DFT results

When electron transport in BaGa2O3S (Imm2) is calculated with r²SCAN + SOC, the maximum power factor per unit relaxation time (PF/τ) at 300 K is 2.4 ×10¹⁰ W/(m K² s), the maximum power factor per unit relaxation time (PF/τ) at 600 K is 6.7 ×10¹⁰ W/(m K² s) and the maximum power factor per unit relaxation time (PF/τ) at 900 K is 12 ×10¹⁰ W/(m K² s).
When copper gallium fluoride (CuGaF6) (R-3) (at 300 kelvin) is calculated with r2SCAN, the frequency at which the normalised accumulated lattice thermal conductivity reaches 50% is 80 cm⁻¹ and the frequency at which the normalised accumulated lattice thermal conductivity reaches 90% is 180 cm⁻¹.
We ran r2SCAN on MoB-type WB (at 300 kelvin) and found that its frequency at which the normalised accumulated lattice thermal conductivity reaches 50% is 103 cm⁻¹ and its frequency at which the normalised accumulated lattice thermal conductivity reaches 90% is 159 cm⁻¹.
When Ca(NH2)2 (P21/c) is calculated with r2SCAN, the wavenumber ν̃ of the most intense IR line is 259 cm⁻¹, the infrared intensity IIR of the strongest IR-active phonon is 425 km/mol, the total IR intensity is 1731 km/mol and the maximum polar-mode LO frequency ωLO is 3485 cm⁻¹.
We ran r²SCAN+rVV10 on Ge2SeS (Pmc21) (at 600 kelvin) and found that its median speed of heat-carrying phonons along the highest-κ direction is 1.8 km/s and its median relaxation time of heat-carrying phonons along the highest-κ direction is 5.4 ps.
We ran r²SCAN + SOC on tetragonal Cu2CdGeSe4 (remark: The undoped crystal's own electrons and holes change the coefficient by 10 μV/K or more up to 10¹⁹ per cm³ at 300 K, up to 10¹⁹ at 600 K and up to 10²⁰ at 900 K, and the second set's often at heavier doping and lower temperature too. Those values, of which some even have their sign reversed, hang on the gap, and on giving electrons and holes the same relaxation time. r2SCAN usually makes a gap too narrow. HSE06 gives these bands a gap of 0.82 eV) and found that its intrinsic carrier concentration at 300 K is 2.4e+17 per cm³, its intrinsic carrier concentration at 600 K is 2.5e+18 per cm³ and its intrinsic carrier concentration at 900 K is 9e+18 per cm³.
When WMo2Se4S2 (P3m1) is calculated with r²SCAN+rVV10, the energy above the convex hull is 21 meV atom⁻¹, the cohesive energy of the solid is 4.94 eV per atom, the mass density is 6.85 g cm⁻³ and the ΔHf (incl. SOC) is -0.778 eV per atom.
When zinc beryllium sulfide (ZnBe2S3) (Fdd2) (at 300 kelvin) is calculated with r2SCAN, the frequency below which phonons contribute 50% of κL in 100 nm grains is 83 cm⁻¹ and the frequency below which phonons contribute 90% of κL in 100 nm grains is 238 cm⁻¹.
When Cu2NiGeO4 (P2/m) (at 300 kelvin) is calculated with r²SCAN+U, the lattice contribution to the thermal conductivity parallel to a is 19 W m-1 K-1, the lattice thermal conductivity along [010] is 20 W m-1 K-1 and the κL along c is 41 W m-1 K-1.
When copper manganese tantalum selenide (Cu6MnTaSe8) (F-43m) is calculated with r2SCAN, the vibrational Helmholtz free energy at 50 K is 28 meV atom⁻¹, the vibrational Helmholtz free energy at 100 K is 23 meV atom⁻¹, the vibrational Helmholtz free energy at 200 K is 1 meV atom⁻¹, the vibrational Helmholtz free energy at 298 K is -32 meV atom⁻¹, the vibrational Helmholtz free energy at 600 K is -176 meV atom⁻¹ and the vibrational Helmholtz free energy at 1000 K is -427 meV atom⁻¹.
We ran r2SCAN on beryllium arsenide (BeAs2) (P21/c) (at 300 kelvin) and found that its lattice contribution to the thermal conductivity parallel to a is 32 W m-1 K-1, its lattice thermal conductivity along [010] is 39 W m-1 K-1 and its κL along c is 55 W m-1 K-1.
When the Y-In compound Y2In (P63/mmc) is calculated with r2SCAN, the pressure coefficient of the highest-frequency mode is 4.0 cm-1/GPa, the mode Grüneisen parameter γ(ω_max) is 1.30, the minimum Grüneisen coefficient of vibrational modes with wavenumbers of at least 50 cm-1 is 0.5 and the B is 56 GPa.
We ran r²SCAN + SOC on holes in the valence band of Cs3IO5 (Cmcm) (remark: The holes are so heavy that they may hop rather than move in bands, which the calculation assumes) and found that its maximum power factor per unit relaxation time (PF/τ) at 300 K is 4.2 ×10¹⁰ W/(m K² s), its maximum power factor per unit relaxation time (PF/τ) at 600 K is 3.6 ×10¹⁰ W/(m K² s) and its maximum power factor per unit relaxation time (PF/τ) at 900 K is 3.1 ×10¹⁰ W/(m K² s).
We ran HSE06 on SnTe2S6 (C2/m) and found that its high-frequency dielectric constant ε∞ is 10.7, its index of refraction (n) is 3.26, its birefringence Δn is 1.273, its reflectance R (hν < Eg) is 0.282 and its electronic polarizability is 39.9 Å³ per formula unit.
When silver magnesium oxide (Ag2MgO4) (I41/a) is calculated with r2SCAN (remark: has imaginary modes), the lowest phonon frequency ω_min (imaginary shown as negative) is -63 cm⁻¹, the largest phonon frequency in the Brillouin zone is 650 cm⁻¹ and the highest zone-center longitudinal optical phonon frequency is 650 cm⁻¹.
We ran r2SCAN on nickel palladium silicide (Ni7PdSi8) (P-1) and found that its largest phonon frequency in the Brillouin zone is 420 cm⁻¹, its phonon band centre is 254 cm⁻¹, its Debye temperature ΘD based on the mean phonon frequency ⟨ω⟩ is 487 K, its largest phonon band gap is 0 cm⁻¹, its zero-point energy is 47.2 meV atom⁻¹ and its specific heat at constant volume at 298 K is 0.470 kJ/(kg K).